Computed values

| Formula | Space group | Theory | Cell volume per atom [Å³/atom] |
|---|---|---|---|
| Sn2Te2Se | Cmc2_1 | PET-MAD-S 1.6 (machine-learned potential) | 30.7 |
| yttrium monocarbide | Cmcm | r2SCAN+SOC | 16.2 |